Simulation summary

## YSeH (P-6m2), (11-20) surface plane, d_slab = 7.6 Å
GGA-PBEsol results
ionisation energy: 4.9 eV

## ferroelectric orthorhombic hafnium(IV) oxide, (100) surface plane, d_slab = 10.5 Å
r²SCAN+rVV10 results
remark: doubtful: it includes the strain energy of another functional's geometry
surface energy: 1.9 J m-2

## As2Si3O9 (P6_3/m)
HSE06@PBE results
calculated width of the largest electronic gap close to EF: 6.351 eV
calculated electronic gap between occupied and empty levels: 6.351 eV

## ReSTe (I-4m2), neutral S vacancy, 24-atom supercell
GGA-PBE results
remark: doubtful
total magnetic moment per cell: 0.308 μB
largest local magnetic moment (spin contribution): 0.250 μB